When rhombohedral TlCuRh₂Se₄ [R3m, rhombohedral] is calculated with the learned potential PET-MAD, at its own relaxed structure and not DFT's, the volume in a learned potential, at its own relaxed structure is 20.85 Å³ per atom, the formation energy in a learned potential, at its own relaxed structures is -0.437 eV per atom and the energy above rivals in a learned potential, at its own relaxed structures is 30 meV per atom.

When rhombohedral Na₃AuS₂ [R-3c, rhombohedral] is calculated with DFT-r2SCAN, the magnetic moment is 0.0 μB per atom.

We ran HSE06 with charged-cell correction on 4H-SiC, doped with 10^20.5 cm⁻³ Al, grown at 2200 °C with anion share 1 and 10^−1 bar of hydrogen, annealed at 1200 °C (remark: hydrogen from H2 or its compound with the anion, whichever gives it the lower chemical potential) and found that its acceptor level is 0.213 eV.

When rhombohedral SbIO₆ [R-3, rhombohedral] is calculated with r2SCAN+rVV10, the volume is 11 Å³ per atom.

When InO(OH) [Pmn21] is calculated with DFT-r2SCAN, the density is 6.12 g/cm³, the energy above competing phases is -3 meV/atom and the cohesive energy is 4.18 eV/atom. In the lab, it shows a density of 6.25 g/cm³ (X-ray density).

When BaSrH4 [Pmc21] is calculated with rev-vdW-DF2, the magnetic moment is 0.0 μB per atom.

We ran the learned potential PET-MAD (on structures that it relaxed and DFT didn't) on O3-NaCoO₂ [R-3m, rhombohedral] (ion: Na, by: vacancy) and found that its migration barrier for Na by vacancies, by a learned potential is 0.85 eV.

We ran r2SCAN+rVV10 on the (001) surface of Ba3OTe [Pnma] and found that its surface energy is 0.4 J/m².